Simulation summary

| formula | symmetry | theory | E(VB) − E(VB−1) [eV] |
|---|---|---|---|
| lutetium niobium oxide LuNbO4 | P2/c, no. 13 | r2SCAN | 0.06 |
| PS2F | Pnna | r²SCAN+rVV10 | 0.06 |
| barium praseodymium indium oxide BaPr2In2O7 | P4_2/mnm, no. 136 | r2SCAN | 0.00 |
| francium barium chloride Fr6BaCl8 | Fm-3m, no. 225 | r²SCAN+rVV10 | 0.00 |
| Y2SiS5 | P2_1/c, no. 14 | r2SCAN | 0.00 |
| TlHSeO3 | P-1, no. 2 | r2SCAN | 0.54 |
| magnesium zinc arsenide MgZn2As2 | P-3m1, no. 164 | r2SCAN | 0.00 |
| Rb3GeF7 | R-3m, no. 166 | r2SCAN | 0.00 |
| rubidium silver platinum bromide RbAgPtBr6 | P312, no. 149 | r²SCAN+rVV10 | 0.00 |
| double perovskite LiSr2ReO6 | I4/m, no. 87 | r2SCAN | 0.00 |
| Rb2Na2TeSe | P4mm, no. 99 | r²SCAN+rVV10 | 0.00 |
| MgTiIrIn intermetallic | F-43m, no. 216 | r2SCAN | 0.00 |